Computed values

- Mo3STe7W [P3m1, no. 156], neutral vacancy on the molybdenum sublattice (site 3 of 3), 36-atom cell: rev-vdW-DF2 total spin moment ms of the cell 0.004 μB, largest local magnetic moment (spin contribution) 0.003 μB